Computed values

alpha-Al2O3 [R-3c], Hf on Al's site next to a vacancy of Al, charge +2, spin 2, about C1 symmetry, nucleus: O with 3 Al at 1.89 to 1.96 Å, 3.22 Å from the atom with the most spin; hybrid DFT (HSE06) (remark: the ground state is unsure); site-projected net spin of p character (PAW sphere): 0.657 electrons
cubic Y2O3 [No. 206], Hf_Y–Zr_Y pair, charge +1, spin 1/2, on the Y site with 6 O at a mean 2.28 Å and the Y site with 6 O at a mean 2.28 Å, about C1 symmetry, nucleus: O with 4 Y at 2.23 to 2.30 Å, 4.45 Å from the atom with the most spin; hybrid DFT (HSE06); site-projected net spin of p character (PAW sphere): 0.012 electrons
α-quartz GeO2, Al_Ge–N_O pair, charge 0, spin 1, about C1 symmetry, nucleus: O with 2 Ge at 1.73 to 1.74 Å, 2.68 Å from the atom with the most spin; hybrid DFT (HSE06); site-projected net spin of p character (PAW sphere): 0.023 electrons
wurtzite ZnO, point defect Mo_Zn, charge +2, spin 1, about C3v symmetry, nucleus: O with 3 Zn at 1.97 Å and 1 Mo at 2.19 Å, 2.19 Å from the atom with the most spin; hybrid DFT (HSE06); site-projected net spin of p character (PAW sphere): 0.001 electrons